r2SCAN run on orthorhombic La₂Al₂Ge (space group Cmcm) finished: density of states within about 0.2 eV of the Fermi level = 0.703 states/eV per atom
PBEsol run on hexagonal LuPtAs (space group P6₃/mmc), aluminum-on-platinum substitution (Al_Pt), 1/12 substitution finished: substitution energy = 1.1 eV
HSE12s run on rhombohedral LaRuPd₂Al₄ (space group R3̄m), neutral aluminum interstitial (Alᵢ), 32-atom simulation cell finished: density of states within about 0.4 eV of the Fermi level = 0.348 states/eV per atom
r2SCAN run on NaTl3Cu4Te2O12 (space group C2/m), Ag substituting for Cu, 1 in 8 (remark: not the ground state) finished: calculated widest gap near the Fermi level = 0.723 eV, calculated gap between filled and empty levels = 0.723 eV
r2SCAN run on monoclinic InAl₅As₅Sb (space group Cm), neutral arsenic-site vacancy (V_As) (site 2 of 5), 36-atom simulation cell (remark: doubtful) finished: calculated widest gap near the Fermi level = 0.411 eV
MACE-MPA-0 (machine-learned potential) run on monoclinic Mg₃InLa₂PtLi (space group Cm) finished: volume = 24 Å³ per atom
PBEsol run on tetragonal BaScAu (space group P4/nmm) finished: density of states within about 0.2 eV of the Fermi level = 1.460 states/eV per atom, shear modulus (Hill average) = 11.81 GPa, Young's modulus (Hill average) = 32.41 GPa, elastic constant C11 = 58.66 GPa, elastic constant C12 = 35.98 GPa, elastic constant C13 = 33.36 GPa
HSEsol run on orthorhombic Ca₂CdAsSb(100) surface (space group Cmc2₁), 6.6 Å slab finished: calculated smallest direct gap = 0.731 eV